First-principles data

| compound | symmetry | functional | mean free path of electrons at 300 K in r2SCAN [nm] |
|---|---|---|---|
| hexagonal AlTi2B2 | P63/mmc | phonons alone in r2SCAN, at 300 K | 12.0 |
| hexagonal GaZnY | P63mc | phonons alone in r2SCAN, at 300 K | 27.9 |
| orthorhombic BeThLaSi3 | Fmmm | phonons alone in r2SCAN, at 300 K | 6.3 |
| cubic Hg4Pt | Im-3m | phonons alone in r2SCAN, at 300 K | 18.1 |
| orthorhombic ordered Mg0.4Zn0.6Pd | Cmmm | phonons alone in r2SCAN, at 300 K | 29.6 |
| hexagonal BeThGe | P-6m2 | phonons alone in r2SCAN, at 300 K | 25.8 |
| PbTi2C MAX phase | - | phonons alone in r2SCAN, at 300 K | 7.0 |
| Os2Be7Si2B | R3m | phonons alone in r2SCAN, at 300 K | 5.1 |
| tetragonal AgTcLu2 | P4/mmm | phonons alone in r2SCAN, at 300 K | 9.5 |
| hexagonal Sn2Ni2Li | P-6m2 | phonons alone in r2SCAN, at 300 K | 12.1 |
| hexagonal Zr2CAs | P63/mmc | phonons alone in r2SCAN, at 300 K | 3.7 |
| LaNi2Al3 | P6/mmm | phonons alone in r2SCAN, at 300 K | 5.4 |